Simulation summary

Al/Co-terminated CoAl(110) with one outermost Al atom replaced by Sc by rev-vdW-DF2 → height of Sc above the clean surface's top atoms 0.30 Å, displacement of Sc from the lattice site 0.30 Å, distance from Sc to the nearest Co 2.56 Å, distance from Sc to the nearest Al 2.91 Å, Bader charge of Sc 1.31 e, largest displacement of a host atom 0.10 Å
one scandium atom incorporated at the silicon lattice site 0.4 Å below the ScSi (010) surface terminated by scandium, lattice parameters c < a < b by rev-vdW-DF2 (remark: run without spin, though it may be magnetic) → height of Sc above the clean surface's top atoms 0.32 Å, displacement of Sc from the lattice site 0.72 Å, distance from Sc to the nearest Si 2.81 Å, distance from Sc to the nearest Sc 2.86 Å, Bader charge of Sc 0.27 e, largest displacement of a host atom 0.21 Å
Sc substituting for one Co atom at a depth of 4.3 Å in Co/Si-terminated CoSi(100) by rev-vdW-DF2 → height of Sc above the clean surface's top atoms -4.28 Å, displacement of Sc from the lattice site 0.08 Å, distance from Sc to the nearest Si 2.52 Å, distance from Sc to the nearest Co 2.57 Å, Bader charge of Sc 1.26 e, largest displacement of a host atom 0.31 Å